formula; symmetry; method; remark; lattice parameter a [Å]; b-axis length [Å]
NaCa2NTe; C2/m; HSE06; doubtful: a label or description may not fit the structure that was computed; 6.830; 6.828